Computed values

formula & system & functional & remark & lg of the substrate-to-substrate uptake rate ratio, Mo(110) divided by SiO$_2$, T = 250 °C \\
\hline
clean Mo(110) vs. amorphous SiO$_2$ with 4.1 OH/nm² & initial uptake of Mo(CO)6 after the inhibitor butylphosphonic acid (100 Pa; a layer with a one-molecule gap in each cell wherever it stays), P$_{prec}$ = 10 Pa & transition-state theory on optB88-vdW//r2SCAN+rVV10 (no better than guessing on published processes) & r2SCAN+rVV10 missed its lab check on sticking probabilities; first steps on ideal surfaces, not a film's selectivity; one patch of a glass that a learned potential made; the slab has a lower form; this approach missed its lab check on selectivity; uptake on Mo(110) may be too low; uptake on SiO2 may be too high & -53.0 \\